Crystal; Symmetry; System; experiment; Functional; Remark; Result
NbCr; Pm-3m; (110) surface, 6.5 Å film; -; r2SCAN+rVV10; -; "density of states within about 0.2 eV of the Fermi energy 0.848 states/eV per atom; electron spin polarization in an energy window around E_F -36.69 %; largest local magnetic moment (spin contribution) 2.653 Bohr magnetons"
Ca2CdBi2; Cmc21; (010) surface, 17.5 Å film; -; DFT (r2SCAN); -; surface energy γ 0.6 J/m²
TaAlCo₂Cu₂; No. 44; -; -; EAM (force field); -; cell volume per atom 13 Å^3/atom
LaIrCoP₂; No. 119; arsenic at the phosphorus position (As_P), with 25% arsenic; -; hybrid DFT (HSE06); -; density of states within about 0.4 eV of the Fermi energy 0.330 states/eV per atom
(1 1 0) beta-cristobalite-type GeO₂ surface; No. 122; 9.0 Å thick; -; DFT-PBEsol; -; surface energy γ 1.5 J/m²
LiPF₆; No. 225; -; LiPF6 (R-3): density 2.84 g/cm³; hybrid DFT (HSE06); -; "a-axis lattice constant 7.312 Å; volumetric mass density 2.581 g/cm³; mean nearest-neighbor separation 1.663 Å; min. internuclear distance 1.608 Å"
CaV₂O₅; No. 11; -; -; PBEsol+SOC; -; "largest local magnetic moment (spin contribution) 0.912 Bohr magnetons; largest absolute orbital contribution to an atom's magnetic moment 0.018 Bohr magnetons"
ordered PbS₀.₅Se₀.₃₇₅Te₀.₁₂₅; No. 2; neutral lead vacancy (V_Pb) (site 2 of 4), 32-atom simulation cell, with respect to the elemental phases; -; r2SCAN+rVV10; -; energy of formation 2.5 eV
HfZrMoN₃; No. 187; titanium at the zirconium position (Ti_Zr) (site 1 of 2), 1 in every 8 substituted; -; hybrid DFT (HSE06); doubtful: it includes the strain energy of another functional's geometry; substitution energy E_sub 0.1 eV
ScCuSnSe₂Te; No. 63; gallium at the tin position (Ga_Sn), 1 in every 6 substituted; -; PET-OMAD-S (machine-learned potential); -; substitution energy E_sub 0.2 eV
IrPt; -; (001) thin film, ≈8 Å thick, Ir → Rh substitution at the outermost Ir sites; -; DFT (LDA); -; workfunction 5.5 eV
PtAg2Cu5; Cm; -; -; DFT (r2SCAN); -; cell volume per atom 14 Å^3/atom
(1 1 0) TaW₂Mo₄ surface; No. 107; 11.1 Å thick; -; vdW-DF2; -; workfunction 4.8 eV
Sn₄Si₄C₅Ge₃; No. 1; -; -; optB88-vdW; doubtful; density of states within about 0.4 eV of the Fermi energy 0.097 states/eV per atom
Co₇B₃; No. 186; manganese at the cobalt position (Mn_Co) (site 1 of 3), 1 in every 28 substituted; -; r2SCAN+rVV10; doubtful: it includes the strain energy of another functional's geometry; substitution energy E_sub -0.3 eV
SrNiSi₂; -; (112̄0) thin film, approximately 10 Å thick, indexed in the unit cell of the ordered structure; -; HSEsol; -; computed electronic band gap 0.0 eV